| formula | space group | functional | remark | result |
|---|---|---|---|---|
| HfCaN$_2$ | No. 129 | r2SCAN | - | formation enthalpy -1.62 eV per atom |
| Cs2AcLaS3O | Pm | PBEsol | without LO-TO splitting | maximum zone-center phonon frequency (no LO-TO splitting) 352 cm-1 |